DFT results

With transition-state theory on optB88-vdW//r2SCAN+rVV10, we obtain for the reaction O-H* + SiH4 → O-SiH3* + H2 on methylated a-SiO2 (SiOCH model) with 2.8 Si-CH3 and 1.4 OH per nm² (10 Pa gas pressure, 1.45 nm² cell) (remark: r2SCAN+rVV10 missed its lab check on sticking probabilities; one patch of a glass that a learned potential made; the slab may have a lower form) a log10 of the net turnover frequency in s⁻¹ at 150 °C, neglecting competing reactions of -13.3, a log10 of the net turnover frequency in s⁻¹ at 250 °C, neglecting competing reactions of -10.4, a log10 of the net turnover frequency in s⁻¹ at 350 °C, neglecting competing reactions of -8.4 and a log10 of the net turnover frequency in s⁻¹ at 450 °C, neglecting competing reactions of -7.0.

With HSE06 on r2SCAN+rVV10 geometries, we obtain for a free-standing (100) film of 6 cation layers cut from antipolar orthorhombic (Pbca) ZrO2 (indexed on a 10.1 × 5.3 × 5.1 Å cell, with 4 H2O taken up on each face per 27 Å² cell) (remark: not checked against measurements; some molecules are loosely bound and turn easily; sensitive to the arrangement of H) a magnitude of the vacuum potential step across the slab of 0.01 eV and an ionisation energy minus that of the adsorbate-free film (taken from the bulk valence band edge, mean of both sides) of 0.25 eV.

Calculations on an ordered monolayer of the phosphonic acid C8H19O3P (R-PO(OH)2 → RPO3H* + ½ H2, R = octyl) on adsorbate-free Cu(111) surface (grafting density 4.55 molecules/nm², 1 per simulation cell) with rev-vdW-DF2 (remark: this kind of calculation missed its lab check; such tilts were far too large) yield a chain tilt angle from the surface normal of 22 degrees.

Calculations on Zn adlayer on the Ir(111) surface (1.03 nm² of surface per periodic cell) with rev-vdW-DF2 (remark: not checked against measurements) yield an average chemisorption or physisorption energy per adsorbate at 1.0 per nm², negative if bound of -1.74 eV, an average chemisorption or physisorption energy per adsorbate at 15.5 per nm², negative if bound of -1.92 eV and an average chemisorption or physisorption energy per adsorbate at 18.4 per nm², negative if bound of -1.62 eV.

With RPBE, we obtain for O impurity at the Σ9 (221)[1-10] symmetric tilt grain boundary in face-centered cubic Rh (solute coverage of one atom per 0.87 nm²) (remark: the same calculation in r2SCAN missed its lab check) a segregation energy from interstitial solution in bulk rhodium to the energetically most favourable site (negative if bound) of -0.96 eV.

With r2SCAN+rVV10, we obtain for an adsorbed cobalt cluster of 5 atoms on single-layer WSe2 (remark: this method missed its lab check; reactions weren't searched for, so a lower one may exist) an energy of a surface-bond-breaking form relative to the ground-state intact form of -2.63 eV.

Calculations on antipolar orthorhombic Pbca Hf0.5Zr0.5O2 with a titanium cation fraction of 6.25% (εxx = εyy = 0% referred to the polar phase's (111) plane, this phase's own lowest-energy orientation, one SQS realization, Hf15Zr15Ti2O64) with HSE06 on r2SCAN+rVV10 geometries (remark: not checked against measurements) yield a theoretical electronic band gap (counting any defect levels) of 4.65 eV.

With RPBE-D3//r2SCAN+rVV10, we obtain for phenol adsorbed on Si(100)-(2×1), with one Cl on each dimer atom (molecular adsorption, coverage 0.85 nm⁻²) (remark: not checked against measurements) an energy of adsorption, negative when adsorption is favorable of -0.32 eV.